Cd2HgSe4Zn [Cm, No. 8] / PET-OMat-S (machine-learned potential) / lowest optical-branch frequency at the BZ center (negative for an imaginary mode) -66.15 1/cm